1. NiAg$_{2}$Cu$_{5}$ (Pmmm, no. 47), V$_\text{Ni}$[0], calculated in a cell of 32 atoms: HSE06 density of states within about 0.4 eV of the Fermi energy 0.260 states/eV per atom
2. Hf$_{2}$ZrV$_{2}$Se$_{10}$ (C2/m, no. 12): LDA density of states within about 0.4 eV of the Fermi energy 0.519 states/eV per atom, DOS spin polarization near E$_{F}$ 66.43 %, largest atomic spin magnetic moment 1.304 μ_B
3. Zr$_{7}$TaC$_{4}$N$_{4}$ (Pm, no. 6), Hf$_\text{Zr}$ (site 5 of 7), 14.3% Hf-doped: PBEsol density of states within about 0.4 eV of the Fermi energy 0.317 states/eV per atom
4. Mg$_{3}$RhPd$_{2}$Ga$_{3}$ (P$\bar{6}$2m, no. 189), Ca$_\text{Mg}$, sublattice concentration 1/9: TM density of states within about 0.4 eV of the Fermi energy 0.366 states/eV per atom
5. ScGeSe (P4/nmm, no. 129), Se$_\text{i}$[0], calculated in a cell of 24 atoms: MS-B86bl density of states within about 0.4 eV of the Fermi energy 0.210 states/eV per atom
6. Sr3Ti2O6 (I4/mmm), N substituting for O (next to 1 Ti), 8.33% N: TM density of states within about 0.4 eV of the Fermi energy 0.318 states/eV per atom
7. MnAl2 (Fddd), neutral Al vacancy, 24-atom cell: HSE06 density of states within about 0.4 eV of the Fermi energy 0.435 states/eV per atom, DOS spin polarization near E$_{F}$ -40.04 %, net spin magnetic moment per cell 24.7 μ_B, largest atomic spin magnetic moment 3.724 μ_B
8. TaVSi$_{2}$As$_{2}$ (P4mm, no. 99): HSE06 density of states within about 0.4 eV of the Fermi energy 0.171 states/eV per atom
9. ZrPdSi (P31m, no. 157), Al$_\text{Si}$ (next to 6 Pd and 3 Zr), sublattice concentration 1/9: HSE06 density of states within about 0.4 eV of the Fermi energy 0.368 states/eV per atom
10. L21 Co$_{2}$FeSi, In$_\text{Fe}$, sublattice concentration 1/8: PBEsol density of states within about 0.4 eV of the Fermi energy 0.989 states/eV per atom, DOS spin polarization near E$_{F}$ -61.69 %, net spin magnetic moment per cell 38.61 μ_B, largest atomic spin magnetic moment 2.773 μ_B
11. SrIr$_{2}$Si$_{2}$ (Fmmm, no. 69): PBEsol (remark: doubtful: it relaxed to a cell whose proportions differ from the given one's by over 8%) density of states within about 0.4 eV of the Fermi energy 0.289 states/eV per atom
12. Au$_{3}$Cu$_{5}$Sn$_{8}$ (P$\bar{3}$m1, no. 164): r2SCAN+D3(BJ) density of states within about 0.4 eV of the Fermi energy 0.324 states/eV per atom
13. Ti$_{3}$Sb (Pm$\bar{3}$n, no. 223), In$_\text{Sb}$, sublattice concentration 1/8: PBEsol density of states within about 0.4 eV of the Fermi energy 1.462 states/eV per atom
14. BaGa$_{3}$Si (I4mm, no. 107), V$_\text{Si}$[0], calculated in a cell of 45 atoms: r2SCAN density of states within about 0.4 eV of the Fermi energy 0.278 states/eV per atom
15. Cu$_{2}$HgSnSe$_{2}$Te$_{2}$ (C2, no. 5): HISS density of states within about 0.4 eV of the Fermi energy 0.013 states/eV per atom
16. BaMnP (P4/nmm), S substituting for P, 1 in 8: PBEsol density of states within about 0.4 eV of the Fermi energy 0.784 states/eV per atom, DOS spin polarization near E$_{F}$ -24.20 %, net spin magnetic moment per cell 11.35 μ_B, largest atomic spin magnetic moment 1.484 μ_B
17. VMo7 (P4/mmm), W substituting for Mo (site 2 of 4), 1 in 28: HSE06 density of states within about 0.4 eV of the Fermi energy 0.403 states/eV per atom
18. CrMnAl (I4mm): HSE03 density of states within about 0.4 eV of the Fermi energy 0.494 states/eV per atom
19. La6GeAs3S2 (P-1), neutral S interstitial, 36-atom cell: r2SCAN density of states within about 0.4 eV of the Fermi energy 0.266 states/eV per atom
20. BaRhIrSn2 (I-4m2), K substituting for Ba, 1 in 5: PBEsol density of states within about 0.4 eV of the Fermi energy 0.400 states/eV per atom
21. Ta$_{3}$ZnC$_{2}$ (P6$_{3}$/mmc, no. 194), Ti$_\text{Ta}$ (6-fold site), sublattice concentration 1/24: PBEsol density of states within about 0.4 eV of the Fermi energy 0.382 states/eV per atom
22. Mg$_{14}$MnBi (P$\bar{6}$m2, no. 187): PBEsol density of states within about 0.4 eV of the Fermi energy 0.493 states/eV per atom, DOS spin polarization near E$_{F}$ -17.15 %, largest atomic spin magnetic moment 3.744 μ_B
23. La$_{2}$Pd$_{4}$Sb$_{3}$As (P$\bar{4}$m2, no. 115): MS1 density of states within about 0.4 eV of the Fermi energy 0.364 states/eV per atom
24. TlSe-type In$_{0.5}$Ga$_{0.5}$Se, He$_\text{i}$[0], calculated in a cell of 32 atoms: HSE06 density of states within about 0.4 eV of the Fermi energy 0.102 states/eV per atom
25. titanium trialuminide (TiAl$_{3}$) (I4/mmm, no. 139), Mg$_\text{Ti}$ (site 1 of 2), 12.5% Mg-doped: BLYP density of states within about 0.4 eV of the Fermi energy 0.402 states/eV per atom
26. TiWAlC (P$\bar{6}$m2, no. 187), W$_\text{Ti}$[0], calculated in a cell of 32 atoms: r2SCAN density of states within about 0.4 eV of the Fermi energy 0.444 states/eV per atom
27. NbRhPtPd (I$\bar{4}$m2, no. 119), Rh$_\text{Nb}$[0], calculated in a cell of 32 atoms: PBEsol density of states within about 0.4 eV of the Fermi energy 0.794 states/eV per atom
28. Ca$_{3}$Ir$_{2}$Si$_{4}$ (C2/m, no. 12), Sr$_\text{Ca}$ (8-fold site), sublattice concentration 1/9: SG4 density of states within about 0.4 eV of the Fermi energy 0.416 states/eV per atom
29. Sc$_{10}$Bi$_{3}$Sb$_{5}$Te$_{2}$ (Amm2, no. 38): r2SCAN density of states within about 0.4 eV of the Fermi energy 0.314 states/eV per atom, alloy formation enthalpy from the I4/mmm parent compounds Sc$_{5}$Bi$_{4}$Te and Sc$_{5}$Sb$_{4}$Te 1.851 meV/atom
30. NbMoSSe$_{3}$ (Pmm2, no. 25), As$_\text{S}$, sublattice concentration 1/4: LDA density of states within about 0.4 eV of the Fermi energy 0.575 states/eV per atom
31. TiIr4Zn2Ga (P4/mmm), neutral Ga vacancy, 32-atom cell: SG4 density of states within about 0.4 eV of the Fermi energy 0.402 states/eV per atom
32. Pt$_{5}$SnSb (P4/mmm, no. 123): r2SCAN-L density of states within about 0.4 eV of the Fermi energy 0.377 states/eV per atom